| formula | system | functional | result |
|---|---|---|---|
| otherwise H-passivated Si(110) surface | reaction Si2H6(g) → SiH3* + SiH3* (dissociative adsorption; SiH3 goes to the Ge atom and SiH3 to the Si atom) at two bonded surface atoms (bare Si and bare Ge), 1.25 nm² cell | r2SCAN+rVV10 | d(Si–Ge) at the TS (bond formed) 2.60 angstrom; TS distance between the two Si atoms that become bonded 2.50 angstrom; TS bond length of the Si–Si bond that is cleaved 2.48 angstrom; lower bound on ν‡ (imaginary mode, absolute value) 154 cm^-1 |
| H-terminated Ge(110) | reaction SiH4(g) + H* → SiH3* + H2(g) (exchange with a surface group; the molecule's Si atom gives one of its own H atoms to the leaving group, and takes the surface's) at a surface Ge atom, 1.36 nm² cell | r2SCAN+rVV10 | d(Si–Ge) at the TS (bond formed) 3.81 angstrom; d(Si–H) at the TS (bond formed) 2.82 angstrom; TS distance between the two H atoms that become bonded 1.14 angstrom; TS bond length of the shorter of the two Si–H bonds that are cleaved 1.53 angstrom; TS bond length of the longer of the two Si–H bonds that are cleaved 1.65 angstrom; R(Ge-H) in the transition-state geometry, bond broken 1.55 angstrom |